Calculated properties

Q: What does PBEsol give for rhombohedral LaTlSe2 (R-3m)?
A: The ε(0) is 21.2.

Q: What does LDA give for Sc5Co4Sb (P4/mmm) (spins ferromagnetic)?
A: The theoretical bandgap energy is 0.00 eV.

Task: estimate the PBEsol result for tetragonal Zr5Rh4Co (P4/mmm) (lattice fixed to that of Ti5Rh4Co).
Answer: ⟨dNN⟩ 2.629 Å and mean first-shell distance at the Zr site 2.743 Å

Q: What does r2SCAN+D3(BJ) give for monoclinic P2AsSe2 (C2/m)?
A: The volume is 21.8 Å³/atom.

Q: What does r2SCAN give for monoclinic Ca2Ag7AuP4 (Pm) (+2.4% (001) biaxial strain)?
A: The volume is 19.2 Å³/atom.

Q: What does PET-OMat-S (machine-learned potential) give for trigonal ScTa6Nb2 (P-3m1) ([11-20] axis strained uniaxially by -1%)?
A: The strain energy Es is 0.606 meV per atom and the σ_uniaxial (tensile > 0) is -1.035 GPa.

Task: estimate the PET-OMat-S (machine-learned potential) result for rhombohedral Ge7Si4C3 (R3m) (+1.6% (0001) biaxial strain).
Answer: volume 18.0 Å³/atom

Q: What does PBEsol give for rhombohedral ordered K0.5Na0.5SrCl3 (R3) (-2.4% (10-10) biaxial strain)?
A: The electron effective mass is 0.43 m_0.

Q: What does PBEsol give for trigonal Ir2Co7Ni (P3m1)?
A: The magnetic moment per atom is 1.23 μB per atom.

Q: What does LDA give for trigonal TaSn3SSe7 (P3m1) (ε_biax = +1% in the (0001) plane, all other strains zero)?
A: The theoretical bandgap energy is 0.00 eV.

Q: What does PET-OMat-S (machine-learned potential) give for orthorhombic Ti2Pt3 (Cmcm)?
A: The volume is 15.9 Å³/atom.

Q: What does HSE06 give for Cu2CdGeS2Te2 (Fmm2) (-0.75% uniaxial strain along [001])?
A: The maximum first-shell Cd–neighbour separation r_max is 2.787 Å.

Q: What does r2SCAN give for orthorhombic ordered Hf0.25Ti0.75Si (Pmmm) (-3% uniaxial deformation along [100], cell otherwise fixed)?
A: The strain energy Es is 10.41 meV per atom and the σ_uniaxial (tensile > 0) is -7.276 GPa.

Q: What does r2SCAN give for AgSn5Sb4 (I4/mmm)?
A: The E_f is 0.09 eV/atom.

Task: estimate the PBEsol result for cubic FeSi (F-43m).
Answer: volume 16.6 Å³/atom

Task: estimate the r2SCAN result for orthorhombic Au2CdGeTe4 (Fmm2).
Answer: unit-cell edge length a 9.007 Å, cell parameter along the b axis 9.008 Å, unit-cell parameter c 12.47 Å, crystallographic density Dx 7.153 g/cm^3 and ⟨dNN⟩ 2.697 Å

Q: What does SevenNet-l3i5 (machine-learned potential) give for tetragonal CrRu2Ni9 (P4/mmm)?
A: The single-crystal elastic constant C44 is 113.9 GPa, the Hill-averaged Poisson ratio is 0.343, the longitudinal sound speed in the polycrystalline material is 5.973 km/s, the shear sound speed (polycrystalline) is 2.919 km/s and the Debye temperature (elastic) is 435.4 K.

Q: What does rSCAN give for tetragonal ordered Sr0.5Ca0.5Pt2Sb2 (P4mm) (ε_biax = +4.5% in the (001) plane, all other strains zero)?
A: The theoretical bandgap energy is 0.00 eV.

Q: What does HSE06 give for LuFeSi (Cmcm) (remark: doubtful: it relaxed to a cell whose proportions differ from the given one's by over 8%)?
A: The electronic DOS in a window of about ±0.2 eV centered on the Fermi energy is 0.452 states/eV per atom, the spin polarisation near the Fermi level is -21.54 %, the highest spin magnetic moment among all atomic sites is 2.922 Bohr magnetons and the ΔE (vs. Pnma phase) is -324.2 meV per atom.

Q: What does PBEsol+DMFT give for cubic Mn3Si (Fm-3m) (ε_biax = +1% in the (001) plane, all other strains zero)?
A: The largest long-lived d-shell local moment in the paramagnetic state is 2.283 Bohr magnetons and the maximum equal-time d-shell moment is 2.742 Bohr magnetons.

Q: What does SCAN+rVV10 give for tetragonal SrMnSb2 (P4/nmm)?
A: The volume is 27.6 Å³/atom.

Q: What does PBEsol give for monoclinic In4GaAlAs6 (Cm) (+1.6% (001) biaxial strain)?
A: The strain energy Es is 4.762 meV per atom and the avg. in-plane stress (+ = tension) is 1.837 GPa.

Q: What does AM05 give for Zr4Pt7Ge6 (Im-3m) (at 10 GPa)?
A: The electronic DOS in a window of about ±0.4 eV centered on the Fermi energy is 0.716 states/eV per atom.

Task: estimate the PBEsol result for monoclinic ScPb2TaO6 (P2_1/c) (remark: doubtful).
Answer: hole effective mass mh* harmonically averaged over directions 0.692 m_0